Computed values

Crystal	Space group	Case	Method	Remark	Result
In5GaP5Sb	P3m1	on the lattice of In5GaAs5Sb	DFT (PBEsol)	-	calculated band gap 0.0 eV
Ga₂AlPAs₂	I4̄m2	-	GFN1-xTB (tight binding)	-	bulk modulus 62 GPa
ZrTeO₄	Cmmm	-	r2SCANh	-	calculated smallest direct gap 2.608 eV
CoNiGeSi	Pm	-	MACE-MPA-0 (machine-learned potential)	-	shear modulus (Hill average) 76.32 GPa; Young's modulus (Hill average) 198.4 GPa; Poisson's ratio (Hill average) 0.300; longitudinal speed of sound in a polycrystal 6.086 km/s; transverse speed of sound in a polycrystal 3.253 km/s; elastic Debye temperature 465.3 K
Na₂Mn₂B₂O₇	Cc	-	PBE+U	-	largest spin moment on one atom 3.890 μB
Li₂SbNbO₆	Amm2	-	DFT (PBE)	-	volume 15 Å³/atom
HfPtS₄	P2/m	-	rVV10	-	hole mass (harmonic mean over directions) 0.575 m_e
ZrWO₅	Pm	+1% biaxial strain in the (001) plane	PBE0@PBE	-	calculated smallest direct gap 3.311 eV
Mg₂GaAl₃O₈	C2/m	-2.4% biaxial strain in the (100) plane, other dimensions held	DFT (PBE)	doubtful	hole mass (harmonic mean over directions) 1.661 m_e
CoCuAl₅	Cm	-	DFT (r2SCAN)	-	formation energy -0.2 eV/atom
BaAl₂ZrO₆	R32	at 1.5 GPa	PET-OMAD-S (machine-learned potential)	-	volume 11 Å³/atom
Cd₅S₂Se₂Te	I4̄m2	at 0.5 GPa	DFT (PBEsol)	-	change in volume -0.920 %
SiSn	P-3m1	-	GFN1-xTB (tight binding)	-	bulk modulus 56 GPa
Ba2SnPbO6	I4/mmm	-	MACE-MPA-0 (machine-learned potential)	-	volume 16 Å³/atom
BaSrHf₂O₆	P4/mmm	+1% biaxial strain in the (100) plane	SevenNet-0 (machine-learned potential)	-	energy relative to the unstrained cell 3.159 meV/atom; mean in-plane stress, positive in tension 3.421 GPa
CdSnO2	P4mm	at 4.5 GPa	PBE+D3(BJ)	-	volume 15 Å³/atom